Computed values

At the GGA-PBEsol level, HfZrTi2O8 (P422) (-1.5% uniaxial strain along [110]) shows an atomic volume of 10.3 Å³/atom.